Calculated properties

Br2 adsorbed on Si(100)-(2×1), with one OH and one H on each dimer, and every OH on the same side of the row, coverage 0.85 per nm², reacted: split into 2 × Br (on Si), 1 Br-Br bond opened; RPBE-D3//r2SCAN+rVV10 (remark: not checked against measurements; other products may be lower); E_ads for reactive adsorption from the gas phase (negative if exothermic) -2.57 eV
atomic N adsorbed on hydroxylated monoclinic HfO2(-111), with 2.3 terminal OH, 2.3 bridging OH and 2.3 H2O per nm², coverage 0.76 per nm², reacted: NOH2 (with H2O from the surface, on Hf); HSE06-D3//r2SCAN+rVV10 (remark: not checked against measurements; other products may be lower); E_ads for reactive adsorption from the gas phase (negative if exothermic) -1.98 eV
SiH2I2-adsorbed hydroxylated m-ZrO2 (-111) surface, 4.5 bridging OH groups/nm², coverage 0.75 per nm², reacted: split into SiH2 (on O and Zr), I (on Zr) and I (unbound), 2 I-Si bonds opened; ωB97M-V//r2SCAN+rVV10 (remark: not checked against measurements; other products may be lower); E_ads for reactive adsorption from the gas phase (negative if exothermic) -2.80 eV
AlMe3 adsorbed on GaAs(110), with one OH on each top Ga and one H on each top As, coverage 0.74 per nm², reacted: split into AlC2H7O (with OH from the surface, unbound) and CH3 (on Ga), 1 Al-C bond opened; ωB97M-V//r2SCAN+rVV10 (remark: not checked against measurements; counts from the monomer, though the vapour can be largely dimers; the surface is metastable, as it has a lower form; other products may be lower); E_ads for reactive adsorption from the gas phase (negative if exothermic) -2.07 eV
MoOCl4 adsorbed on the clean Ir(111) surface, coverage 0.98 per nm², reacted: split into MoOCl3 (on Ir) and Cl (on Ir), 1 Mo-Cl bond opened; vdW-DF2 (remark: the same calculation in r2SCAN+rVV10 missed its lab check; other products may be lower); E_ads for reactive adsorption from the gas phase (negative if exothermic) -2.07 eV
AlCl3 adsorbed on low-cristobalite SiO2(101) with a surface OCH3 density of 4.9 nm⁻², coverage 0.61 per nm², reacted: split into AlCl2 (on O) and CH3Cl (with CH3 from the surface, unbound), 1 Al-Cl bond opened; rev-vdW-DF2//r2SCAN+rVV10 (remark: not checked against measurements; counts from the monomer, though the vapour can be largely dimers; other products may be lower); E_ads for reactive adsorption from the gas phase (negative if exothermic) -1.48 eV
trimethylindium on a clean aluminum (111) surface, coverage 0.91 per nm², reacted: split into InC2H6 (on Al) and CH3 (on Al), 1 In-C bond opened; r2SCAN+rVV10 (remark: this method missed its lab check; other products may be lower); E_ads for reactive adsorption from the gas phase (negative if exothermic) -1.15 eV
HCl on the (111) face of fluorinated bixbyite Y2O3 with 9.3 F/nm², coverage 0.52 per nm², reacted: split into Cl (on Y) and H (on O), 1 Cl-H bond opened; HSE06-D3//r2SCAN+rVV10 (remark: not checked against measurements; one of several forms of this termination; other products may be lower); E_ads for reactive adsorption from the gas phase (negative if exothermic) -1.73 eV
SiH4 adsorbed on the clean Cu(110) surface, coverage 0.93 per nm², reacted: split into SiH3 (on Cu) and H (on Cu), 1 Si-H bond opened; vdW-DF2 (remark: the same calculation in r2SCAN+rVV10 missed its lab check; other products may be lower); E_ads for reactive adsorption from the gas phase (negative if exothermic) -0.04 eV
adsorption structure of HF on bare, non-hydroxylated α-Al2O3(0001), coverage 0.73 per nm², reacted: split into F (on Al) and H (on O), 1 F-H bond opened; rev-vdW-DF2//r2SCAN+rVV10 (remark: not checked against measurements); E_ads for reactive adsorption from the gas phase (negative if exothermic) -2.28 eV
ZnEt2 adsorbed on W(110), with half a layer of O in threefold hollows (2×1), coverage 0.88 per nm², reacted: split into ZnC2H5 (on W) and C2H5 (on W), 1 Zn-C bond opened; rev-vdW-DF2 (remark: not checked against measurements; other products may be lower); E_ads for reactive adsorption from the gas phase (negative if exothermic) -1.82 eV
HF on an a-InGaZnO4 surface with an OH density of 6.9 nm⁻², coverage 0.86 per nm², reacted: split into F (on Ga) and H (on O), 1 F-H bond opened; HSE06-D3//r2SCAN+rVV10 (remark: not checked against measurements; one small patch, and a learned potential made the glass; the surface is metastable, as it has a lower form; other products may be lower); E_ads for reactive adsorption from the gas phase (negative if exothermic) -1.52 eV
MeSO3H adsorbed on bare β-Mo2N(001), coverage 0.69 per nm², reacted: split into CH3SO2 (on Mo) and OH (on Mo), 1 S-O bond opened; r2SCAN+rVV10 (remark: this method missed its lab check; the surface is metastable, as it has a lower form; other products may be lower); E_ads for reactive adsorption from the gas phase (negative if exothermic) -4.27 eV
Hf(NMe2)4 adsorbed on hydroxylated anatase TiO2(001), with 4.7 terminal OH per nm², coverage 0.78 per nm², reacted: HfC8H25N4 (with H from the surface, on O and Ti); rev-vdW-DF2//r2SCAN+rVV10 (remark: not checked against measurements; the real surface's reconstruction is left out; other products may be lower); E_ads for reactive adsorption from the gas phase (negative if exothermic) -2.08 eV
CF2 adsorbed on Ge(100)-(2×1), with one Cl on each dimer atom, coverage 0.78 per nm², reacted: its C on 2 Ge, inserted into a surface bond, and in the surface 1 Ge-Ge bond opened; ωB97M-V//r2SCAN+rVV10 (remark: not checked against measurements; other products may be lower); E_ads for reactive adsorption from the gas phase (negative if exothermic) -1.86 eV
dicobalt hexacarbonyl tert-butylacetylene adsorbed on bare AlN(10-10), coverage 0.59 per nm², reacted: 2 of its C on 1 N, 4 of its O on 1 Al, 1 of its Co on 1 Al, rearranged, and in the adsorbate 1 C-C and 1 Co-C bonds formed; RPBE-D3//r2SCAN+rVV10 (remark: not checked against measurements; other products may be lower); E_ads for reactive adsorption from the gas phase (negative if exothermic) -5.08 eV
AlCl3 adsorbed at the bare (0001) face of β-Si3N4, coverage 0.67 per nm², reacted: split into Al (on N) and 3 × Cl (on Si), 3 Al-Cl bonds opened; RPBE-D3//r2SCAN+rVV10 (remark: not checked against measurements; counts from the monomer, though the vapour can be largely dimers; the surface is metastable, as it has a lower form; other products may be lower); E_ads for reactive adsorption from the gas phase (negative if exothermic) -4.99 eV
SiH4 adsorbed on bare tetragonal W2N(001), of the β-Mo2N type, coverage 0.68 per nm², reacted: split into SiH (on W) and 3 × H (on W), 3 Si-H bonds opened; RPBE (remark: the same calculation in r2SCAN+rVV10 missed its lab check; the surface is metastable, as it has a lower form); E_ads for reactive adsorption from the gas phase (negative if exothermic) -2.95 eV
H2 adsorbed on bare Mo(110), coverage 0.89 per nm², reacted: split into 2 × H (on Mo), 1 H-H bond opened; r2SCAN+rVV10 (remark: this method missed its lab check; other products may be lower); E_ads for reactive adsorption from the gas phase (negative if exothermic) -1.42 eV
NH2 adsorbate on the unpassivated Ta-terminated θ-TaN(0001) surface, coverage 1.12 per nm², reacted: split into NH (on Ta) and H (on Ta), 1 N-H bond opened; r2SCAN+rVV10 (remark: this method missed its lab check; the surface is metastable, as it has a lower form; other products may be lower); E_ads for reactive adsorption from the gas phase (negative if exothermic) -6.61 eV
Hf(OEt)4 adsorbed on Si0.5Ge0.5(100)-(2×1), with one H on each dimer atom, coverage 0.41 per nm², reacted: its Hf on 1 Ge, 1 of its O on 1 Si, inserted into a surface bond, and in the surface 1 Ge-Si bond opened; RPBE-D3//r2SCAN+rVV10 (remark: not checked against measurements; one random arrangement of the alloy; counts from the monomer, though the vapour can be largely dimers; other products may be lower); E_ads for reactive adsorption from the gas phase (negative if exothermic) -0.60 eV
AlH3(NMe3) adsorbed on Ru(0001), with a quarter layer of O in hcp hollows (2×2), coverage 0.99 per nm², reacted: split into AlC3H11N (on O and Ru) and H (on Ru), 1 Al-H bond opened; rev-vdW-DF2 (remark: not checked against measurements; other products may be lower); E_ads for reactive adsorption from the gas phase (negative if exothermic) -3.78 eV
Si2Cl6 on F-terminated wurtzite ZnO(10-10), 11.9 F per nm², coverage 0.75 per nm², reacted: split into Si2Cl4 (on F and O) and 2 × Cl (on Zn), 2 Si-Cl bonds opened; rev-vdW-DF2//r2SCAN+rVV10 (remark: not checked against measurements; the surface is metastable, as it has a lower form; other products may be lower); E_ads for reactive adsorption from the gas phase (negative if exothermic) -1.35 eV
PH3 on a fluorinated rutile SnO2(110) slab with 4.7 terminal and 4.7 bridging F per square nanometre, coverage 0.78 per nm², reacted: PH3F (with F from the surface, on F); r2SCAN+rVV10 (remark: not checked against measurements; electrons probably enter the slab's conduction band, so it's sensitive to the cell and method; depends on the slab's thickness; other products may be lower); E_ads for reactive adsorption from the gas phase (negative if exothermic) -0.48 eV
SiPh(OMe)3 adsorbed on bare RuO2(110), coverage 0.85 per nm², reacted: split into SiC8H11O2 (on O and Ru) and CH3O (on Ru), 1 Si-O bond opened; vdW-DF2 (remark: the same calculation in r2SCAN+rVV10 missed its lab check; other products may be lower); E_ads for reactive adsorption from the gas phase (negative if exothermic) -2.83 eV
H2S on the rutile GeO2 (110) surface, bare, coverage 0.93 per nm², reacted: split into SH (on Ge) and H (on O), 1 S-H bond opened; HSE06-D3//r2SCAN+rVV10 (remark: not checked against measurements; depends on the slab's thickness); E_ads for reactive adsorption from the gas phase (negative if exothermic) -1.65 eV
ZrCl4 on GaN(0001) where each top Ga atom carries either OH (three in four) or H2O (one in four), coverage 0.95 per nm², reacted: split into ZrCl3 (on O) and Cl (on Ga), 1 Zr-Cl bond opened; r2SCAN+rVV10 (remark: not checked against measurements; the slab has an unscreened polarization field; the surface is metastable, as it has a lower form; other products may be lower); E_ads for reactive adsorption from the gas phase (negative if exothermic) -2.79 eV
clean InP(110) with adsorbed SiH2I2, coverage 0.68 per nm², reacted: split into SiH2I (on In and P) and I (on In), 1 I-Si bond opened; RPBE-D3//r2SCAN+rVV10 (remark: the same calculation in r2SCAN+rVV10 missed its lab check; other products may be lower); E_ads for reactive adsorption from the gas phase (negative if exothermic) -1.82 eV
acetylacetone (enol) adsorbed on hydroxylated hexagonal La2O3(0001), with 10.0 OH per nm², coverage 0.83 per nm², reacted: split into C5H7O2 (on La) and H (on O), 1 O-H bond opened; RPBE-D3//r2SCAN+rVV10 (remark: not checked against measurements; one of several forms of this termination; the surface is metastable, as it has a lower form; other products may be lower); E_ads for reactive adsorption from the gas phase (negative if exothermic) -1.47 eV
clean MgO(100) with adsorbed CF2, coverage 0.71 per nm², reacted: split into CO (with O from the surface, on Mg) and 2 × F (on Mg), 2 C-F bonds opened; rev-vdW-DF2//r2SCAN+rVV10 (remark: not checked against measurements; other products may be lower); E_ads for reactive adsorption from the gas phase (negative if exothermic) -3.62 eV
HfCl4 on O-terminated TiN(111), with a full O layer occupying the next N layer's sites, coverage 1.08 per nm², reacted: split into HfCl3 (on O) and Cl (on Ti), 1 Hf-Cl bond opened; rev-vdW-DF2 (remark: not checked against measurements; an idealized termination; other products may be lower); E_ads for reactive adsorption from the gas phase (negative if exothermic) -1.37 eV
HBr on hydroxylated bixbyite In2O3(111) with 3.4 bridging OH per nm², coverage 0.56 per nm², reacted: split into Br (on In) and H (on O), 1 Br-H bond opened; r2SCAN+rVV10 (remark: not checked against measurements; other products may be lower); E_ads for reactive adsorption from the gas phase (negative if exothermic) -2.18 eV